an ordered InBr0.5I0.5(0 1 0) slab (No. 38) (4.6 Å thin film) was studied in DFT-LDA, where its ionization potential equals 5.45 eV. Within DFT (PBEsol), P-site Ge in MoPO5 (No. 85) (on 1 of 4 sublattice sites) is found to have a substitution energy of 2.25 eV. A sheet of GeBiSbSe4 (R3m) (1 layer) was studied in DFT-LDA (remark: doubtful: the gap is so narrow that the bands may be crossed or inverted), where its theoretical smallest direct gap equals 0.479 eV. Within DFT (r2SCAN), the (1 1 0) surface plane of marshite (CuI) (6.3 Å thin film) is found to have a mean distance to the nearest neighbour of 2.554 Å, a distance between the film's outermost nuclei of 4.670 Å and a shortest distance between two atoms of 2.544 Å.